{"formula": "HfSnSi2O8", "sg": "Immm", "xc": "DFT (PBE)", "directional harmonic mean hole mass ⟨1/mh*⟩⁻¹ [m_0]": 1.699, "modulus of rigidity (Hill average) [GPa]": 123.4, "aggregate Young's modulus Y (VRH) [GPa]": 312.8, "Poisson's ratio (Hill)": 0.267, "polycrystalline P-wave velocity [km/s]": 7.745}
{"formula": "Li₂PdS₂", "sg": "#71", "xc": "DFT (PBE)", "remark": "doubtful", "directional harmonic mean hole mass ⟨1/mh*⟩⁻¹ [m_0]": 1.275}
{"formula": "ScCu₂GaO₄", "sg": "#164", "xc": "mBJ", "remark": "doubtful", "directional harmonic mean hole mass ⟨1/mh*⟩⁻¹ [m_0]": 3.166}
{"formula": "GaAl2N3", "sg": "P3m1", "case": "-2% biaxial strain in the (0001) plane", "xc": "GLLB-SC", "directional harmonic mean hole mass ⟨1/mh*⟩⁻¹ [m_0]": 0.728}
{"formula": "laffittite (AgHgAsS₃)", "case": "-1.5% (001) biaxial strain", "xc": "LAK", "directional harmonic mean hole mass ⟨1/mh*⟩⁻¹ [m_0]": 1.038}
{"formula": "ordered WS₁.₂₅Se₀.₇₅", "sg": "#6", "case": "+3% (001) biaxial strain", "xc": "PBE+D3(BJ)", "directional harmonic mean hole mass ⟨1/mh*⟩⁻¹ [m_0]": 0.613, "E_strain [meV atom⁻¹]": 25.82, "mean biaxial stress (tension positive) [GPa]": 7.332}
{"formula": "rhombohedral LaGaO3", "sg": "R-3c", "case": "-1.5% biaxial strain in the (0001) plane", "xc": "DFT (PBEsol)", "remark": "doubtful", "directional harmonic mean hole mass ⟨1/mh*⟩⁻¹ [m_0]": 1.614}
{"formula": "AlBN₂", "sg": "#25", "xc": "DFT (r2SCAN)", "remark": "doubtful", "directional harmonic mean hole mass ⟨1/mh*⟩⁻¹ [m_0]": 1.102}
{"formula": "InGaAlN₃", "sg": "#156", "xc": "DFT (r2SCAN)", "directional harmonic mean hole mass ⟨1/mh*⟩⁻¹ [m_0]": 0.647}
{"formula": "W2Mo2Se7Te", "sg": "P3m1", "xc": "DFT (LDA)", "directional harmonic mean hole mass ⟨1/mh*⟩⁻¹ [m_0]": 1.234}
{"formula": "chalcopyrite MgSiP₂", "sg": "#122", "case": "uniaxial [001] strain of +0.8%", "xc": "DFT (PBE)", "directional harmonic mean hole mass ⟨1/mh*⟩⁻¹ [m_0]": 0.344, "E_strain [meV atom⁻¹]": 0.147, "tension-positive uniaxial stress [GPa]": 0.311}
{"formula": "La₂O₂Se", "sg": "#164", "xc": "TPSS", "directional harmonic mean hole mass ⟨1/mh*⟩⁻¹ [m_0]": 0.957}
{"formula": "W₃S₅Se", "case": "sheet, uniaxially strained by +2.25% along a shortest lattice vector, transverse dimensions unchanged", "xc": "GFN1-xTB (tight binding)", "remark": "doubtful", "directional harmonic mean hole mass ⟨1/mh*⟩⁻¹ [m_0]": 1.063}
{"formula": "ordered Ga₀.₈Al₀.₂P", "sg": "#160", "xc": "DFT (PBEsol)", "directional harmonic mean hole mass ⟨1/mh*⟩⁻¹ [m_0]": 0.231, "modulus of rigidity (Hill average) [GPa]": 51.63, "aggregate Young's modulus Y (VRH) [GPa]": 128.9, "second-order elastic constant C11 [GPa]": 163.6, "second-order elastic constant C12 [GPa]": 51.33}
{"formula": "ordered Sn₁.₅Ge₁.₅N₄", "sg": "#6", "case": "+1.5% (001) biaxial strain", "xc": "BLYP", "remark": "doubtful", "directional harmonic mean hole mass ⟨1/mh*⟩⁻¹ [m_0]": 3.613}
{"formula": "YLuO₃", "sg": "#11", "xc": "DFT (PBEsol)", "directional harmonic mean hole mass ⟨1/mh*⟩⁻¹ [m_0]": 0.814, "modulus of rigidity (Hill average) [GPa]": 49.33, "aggregate Young's modulus Y (VRH) [GPa]": 134.1, "Poisson's ratio (Hill)": 0.359, "polycrystalline P-wave velocity [km/s]": 5.247}
{"formula": "MoSeTe", "sg": "P-6m2", "case": "+0.75% biaxial strain in the (0001) plane", "xc": "DFT (r2SCAN)", "directional harmonic mean hole mass ⟨1/mh*⟩⁻¹ [m_0]": 0.913}
{"formula": "Tl2ClBr", "sg": "P4/mmm", "xc": "DFT (PBEsol)", "remark": "doubtful", "directional harmonic mean hole mass ⟨1/mh*⟩⁻¹ [m_0]": 0.422}
{"formula": "ordered SrZr₀.₅Ti₀.₅O₃", "sg": "#38", "xc": "DFT (PBE)", "remark": "doubtful", "directional harmonic mean hole mass ⟨1/mh*⟩⁻¹ [m_0]": 1.430}
{"formula": "Y₂O₃", "sg": "#11", "case": "-0.75% (010) biaxial strain", "xc": "DFT (r2SCAN)", "directional harmonic mean hole mass ⟨1/mh*⟩⁻¹ [m_0]": 1.229, "E_strain [meV atom⁻¹]": 1.846, "mean biaxial stress (tension positive) [GPa]": -2.643}
{"formula": "B₂PSb", "sg": "#160", "xc": "DFT (r2SCAN)", "directional harmonic mean hole mass ⟨1/mh*⟩⁻¹ [m_0]": 0.240}
{"formula": "cubic LaAlO3", "sg": "Pm-3m", "case": "-1.5% uniaxial strain along [110]", "xc": "PBE+D3(BJ)", "remark": "doubtful", "directional harmonic mean hole mass ⟨1/mh*⟩⁻¹ [m_0]": 0.858}
{"formula": "HfTi3O8", "sg": "Cm", "case": "+3.6% biaxial strain in the (001) plane, other dimensions held", "xc": "GFN1-xTB (tight binding)", "remark": "doubtful", "directional harmonic mean hole mass ⟨1/mh*⟩⁻¹ [m_0]": 4.013, "E_strain [meV atom⁻¹]": 23.95, "mean biaxial stress (tension positive) [GPa]": 8.575}
{"formula": "Sb₂Se₃", "sg": "#62", "xc": "PBE+D3(BJ)", "directional harmonic mean hole mass ⟨1/mh*⟩⁻¹ [m_0]": 0.415}
{"formula": "HfS₂", "sg": "#227", "xc": "DFT (PBEsol)", "directional harmonic mean hole mass ⟨1/mh*⟩⁻¹ [m_0]": 0.385, "modulus of rigidity (Hill average) [GPa]": 31.45, "aggregate Young's modulus Y (VRH) [GPa]": 76.86, "second-order elastic constant C11 [GPa]": 75.74, "second-order elastic constant C12 [GPa]": 31.19}
{"formula": "ordered W₀.₅Mo₀.₅S₁.₅Se₀.₅", "sg": "#8", "case": "-0.75% (100) biaxial strain", "xc": "r2SCAN+rVV10", "directional harmonic mean hole mass ⟨1/mh*⟩⁻¹ [m_0]": 0.794}
{"formula": "ordered Sn₀.₁Si₀.₄Ge₀.₅", "sg": "#82", "case": "uniaxial [001] strain of +0.8%", "xc": "DFT (PBEsol)", "directional harmonic mean hole mass ⟨1/mh*⟩⁻¹ [m_0]": 0.120, "E_strain [meV atom⁻¹]": 0.423, "tension-positive uniaxial stress [GPa]": 0.784}
{"formula": "Mg3STe2", "sg": "P-3m1", "xc": "DFT (PBEsol)", "directional harmonic mean hole mass ⟨1/mh*⟩⁻¹ [m_0]": 0.318}
{"formula": "NaAsF₆", "sg": "#225", "xc": "DFT (PBE)", "remark": "doubtful", "directional harmonic mean hole mass ⟨1/mh*⟩⁻¹ [m_0]": 6.301}
{"formula": "ordered Ti₀.₂₅Zr₀.₇₅O₂", "sg": "#139", "xc": "DFT (PBE)", "remark": "doubtful", "directional harmonic mean hole mass ⟨1/mh*⟩⁻¹ [m_0]": 0.675}
{"formula": "Na2BiSbO6", "sg": "R3", "case": "-0.5% biaxial strain in the (0001) plane", "xc": "DFT (PBE)", "remark": "doubtful", "directional harmonic mean hole mass ⟨1/mh*⟩⁻¹ [m_0]": 6.782}
{"formula": "ordered MgS₀.₅Se₀.₅", "sg": "#156", "xc": "DFT (PBE)", "directional harmonic mean hole mass ⟨1/mh*⟩⁻¹ [m_0]": 0.652}